At the GGA-PBE level, the neutral H interstitial (H$_{\mathrm{i}}$) in MoSiC$_{2}$ in P6$_{3}$mc, #186 (32-site supercell) (remark: doubtful: the average over energy may be far from the value at the Fermi level itself, and can even change the other way) shows an electronic density of states near the Fermi level (within about 0.4 eV) of 0.463 states/eV per atom. At the GGA-PBEsol level, L12 TiCo3 in Pm-3m (remark: doubtful) shows a net magnetic moment μ of 0.69 Bohr magnetons per atom.